Calculated properties

Q: What does DFT (r2SCAN) give for Mo replacing W complexed with a H interstitial (Mo_W–H_i) in 2H-WS2 (No. 194) (2H polytype, at the measured lattice, charge 0, Cs symmetry, local vibrational mode: the 2nd highest of 4, a bend or wag of H across its bond to S)?
A: The deuterium isotopic shift Δν in the harmonic approximation (D substituted for the defect H) is -186.9 cm⁻¹, the harmonic H/D frequency ratio with the defect's H replaced by D is 1.379 and the harmonic isotope shift for ³²S → ³⁴S at an S atom 1.40 Å from the defect's H is -0.7 cm⁻¹.